First-principles data

Compound	Theory	Remark	Energy of formation from CH4(g) and H2(g) [eV]
CH3CH2CH2 adsorbed on the (010) surface of NiSi with mixed Ni/Si termination (lattice parameters b < a < c)	rev-vdW-DF2	this method missed its lab check	0.91